Ir4Ni [I4/m] by r²SCAN => density of states within about 0.2 eV of the Fermi level 1.209 states/eV per atom
Mg3HfNi4 [P4/mmm, #123], (1 1 0)-oriented surface, 8.7 Å film by GAM => density of states within about 0.2 eV of the Fermi level 0.602 states/eV per atom
GdCd3 [P63/mmc, #194] by r²SCAN => density of states within about 0.2 eV of the Fermi level 0.501 states/eV per atom, spin polarisation near the Fermi level -13.51 %, largest spin moment on one atom 6.911 μB
CoAgAl2 [Fm-3m, #225], (1 1 0)-oriented surface, 8.5 Å film by GGA-PBEsol => density of states within about 0.2 eV of the Fermi level 0.520 states/eV per atom
Ti2PtAgAl2 [P-6m2], (11-20) surface, 4.4 Å film by HSE => density of states within about 0.2 eV of the Fermi level 0.911 states/eV per atom
HfZr3CN3 [P4mm, #99], (1 1 0)-oriented surface, 6.9 Å film by r²SCAN => density of states within about 0.2 eV of the Fermi level 0.216 states/eV per atom
Hf5CN4 [I4/mmm, #139], (1 1 0)-oriented surface, 9.0 Å film by N12 => density of states within about 0.2 eV of the Fermi level 0.261 states/eV per atom
Fe5Ni, (010) slab, about 15 Å thick ({110} on the underlying cubic axes), with Mn for the outermost Fe by r²SCAN (remark: doubtful: the result may owe much to the strain of another method's geometry) => density of states within about 0.2 eV of the Fermi level 0.761 states/eV per atom, spin polarisation near the Fermi level -60.58 %, largest spin moment on one atom 3.773 μB